{"compound": "Pd₂AgCu₃", "space_group": "P4/mmm, #123", "method": "DFT (r2SCAN)", "enthalpy of formation [eV atom⁻¹]": -0.07}
{"compound": "Hg₂ZnS₃", "space_group": "C2, #5", "system": "Cu replacing Hg (Cu_{Hg}), substitution level 1/8", "method": "DD-RSH-CAM", "remark": "doubtful", "theoretical widest DOS gap near the Fermi level EF [eV]": 2.676}
{"compound": "BaMoO₃", "space_group": "R3̄m, #166", "method": "DFT (r2SCAN)", "lattice constant a [Å]": 5.847, "lattice parameter c [Å]": 21.57}
{"compound": "YSc2CuAl3Ge2", "space_group": "Amm2", "system": "(110) surface, 7.6 Å film", "method": "v2-sregTM", "near-Fermi-level density of states (DOS, window half-width ≈ 0.2 eV) [states/eV per atom]": 0.558}
{"compound": "Ca₃Pt₃Cu", "space_group": "Cmcm, #63", "system": "Au replacing Cu (Au_{Cu}), substitution level 1/6", "method": "optPBE-vdW", "near-Fermi-level density of states (DOS, window half-width ≈ 0.4 eV) [states/eV per atom]": 0.411}
{"compound": "NbPt2", "space_group": "I4/mmm", "method": "rVV10", "near-Fermi-level density of states (DOS, window half-width ≈ 0.2 eV) [states/eV per atom]": 0.496, "mean Fermi velocity ⟨vF⟩ [10⁵ m/s]": 4.528}
{"compound": "LaYS3", "space_group": "P21/m", "system": "(100) surface, 15.6 Å film", "method": "hybrid DFT (HSE06)", "surface energy per unit area [J/m^2]": 0.54}
{"compound": "Ca₂HgI₄", "space_group": "R3̄m, #166", "system": "2D slab, 1 ML", "method": "DFT (LDA)", "energy of cleavage [J/m^2]": 0.12}
{"compound": "cerium gallate", "space_group": "Pnma, #62", "method": "optPBE-vdW", "remark": "doubtful: it includes the strain energy of another functional's geometry", "enthalpy of formation [eV atom⁻¹]": -2.80}
{"compound": "Sn₄Ge₅Si₇", "space_group": "P3m1, #156", "system": "neutral Ge vacancy defect (v_{Ge}) (site 5 of 5), 48-atom simulation cell", "method": "DFT-PBEsol", "remark": "doubtful", "total spin magnetic moment of the cell [μB]": 0.444, "maximum site-projected spin moment [μB]": 0.081}
{"compound": "silver(II) sulfate", "space_group": "I4̄, #82", "system": "(100) facet, 11.7 Å thin film", "method": "DFT (LDA)", "remark": "doubtful: it includes the strain energy of another functional's geometry", "surface energy per unit area [J/m^2]": 0.26}
{"compound": "HfFeGe", "space_group": "I4/mmm, #139", "system": "(001) facet, 19.7 Å thin film", "method": "BEEF-vdW", "near-Fermi-level density of states (DOS, window half-width ≈ 0.2 eV) [states/eV per atom]": 0.775, "spin polarization near the Fermi level [%]": -7.44, "maximum site-projected spin moment [μB]": 2.129}
{"compound": "Y₃ZrAs₄", "space_group": "Cmmm, #65", "system": "Ge replacing As (Ge_{As}) (next to 4 Y and 2 Zr), substitution level 1/16", "method": "DFT-PBEsol", "ΔE_sub [eV]": 1.13}
{"compound": "Au₂In₂SnSb", "space_group": "P4̄m2, #115", "system": "Bi replacing Sb (Bi_{Sb}), substitution level 1/4", "method": "r2SCAN+SOC", "near-Fermi-level density of states (DOS, window half-width ≈ 0.4 eV) [states/eV per atom]": 0.376}
{"compound": "RbAg₃Se₂", "space_group": "P3̄m1, #164", "system": "neutral Se self-interstitial (Seᵢ), relative to the pure elements, supercell of 36 atoms", "method": "DFT-PBEsol", "remark": "doubtful", "ΔEf [eV]": 0.81}
{"compound": "NiAu3", "space_group": "P4/mmm", "system": "(110) surface, 10.2 Å film", "method": "DFT (LDA)", "near-Fermi-level density of states (DOS, window half-width ≈ 0.2 eV) [states/eV per atom]": 0.872}